Calculated properties

With r2SCAN, against HSE06's band edges, we obtain for a Cu-on-Si substitution (Cu_Si) in 10H-SiC (#156) a donor ionisation energy (E_C − E_D) of 2.43 eV, an acceptor ionisation energy (E_A − E_V) of 1.45 eV and an ionization energy of the deepest defect level, measured from the nearer band edge of 1.45 eV.
With a hydrogen-like model (on r2SCAN's band mass), we obtain for a Na interstitial (Na_i) in Cu2HgSnS4 (#121) (remark: a hydrogen-like estimate) a donor ionisation energy (E_C − E_D) of 0.00 eV and an ionization energy of the deepest defect level, measured from the nearer band edge of 0.00 eV.
With r2SCAN, against HSE06's band edges, we obtain for interstitial Fe in CaSi2O5 (P-1) a donor ionisation energy (E_C − E_D) of 2.18 eV, an acceptor ionisation energy (E_A − E_V) of 5.78 eV and an ionization energy of the deepest defect level, measured from the nearer band edge of 2.80 eV.
With r2SCAN, against HSE06's band edges, we obtain for a vanadium-on-Al substitution in Cu2Al2Se3S (#5) a donor ionisation energy (E_C − E_D) of 1.98 eV, an acceptor ionisation energy (E_A − E_V) of 1.91 eV, an ionization energy of the deepest defect level, measured from the nearer band edge of 0.55 eV, a defect PL peak position of 1.60 eV and a classical carrier capture barrier ΔE_b of 2.07 eV.
Calculations on a Cl interstitial (Cl_i) in bixbyite In2O3 with r2SCAN, against HSE06's band edges yield a donor ionisation energy (E_C − E_D) of 0.88 eV, an acceptor ionisation energy (E_A − E_V) of 1.81 eV and an ionization energy of the deepest defect level, measured from the nearer band edge of 0.88 eV.
Calculations on a F interstitial (F_i) in monoclinic Dy2O3 with r2SCAN, against HSE06's band edges (remark: 4f levels left out) yield a donor ionisation energy (E_C − E_D) of 4.52 eV, an acceptor ionisation energy (E_A − E_V) of 1.04 eV and an ionization energy of the deepest defect level, measured from the nearer band edge of 1.04 eV.
With a hydrogen-like model (on r2SCAN's band mass), we obtain for a Se-on-N substitution (Se_N) in MoN2 (#187) (remark: a hydrogen-like estimate) a donor ionisation energy (E_C − E_D) of 0.04 eV and an ionization energy of the deepest defect level, measured from the nearer band edge of 0.04 eV.
With r2SCAN, against HSE06's band edges, we obtain for F on O's site in Sr2HfO4 (P42/ncm) a donor ionisation energy (E_C − E_D) of 0.06 eV and an ionization energy of the deepest defect level, measured from the nearer band edge of 0.06 eV.